DFT results

InNi₂Sb (P6̄m2)
functional: DFT (PBE)
ρλ perpendicular to the c-axis: 7.418 10⁻¹⁶ Ω m²
ρ0λ along c: 20.66 10⁻¹⁶ Ω m²

hexagonal WN (P6̄m2), keeping the WC lattice
functional: DFT (PBE)
ρλ perpendicular to the c-axis: 6.024 10⁻¹⁶ Ω m²
ρ0λ along c: 4.995 10⁻¹⁶ Ω m²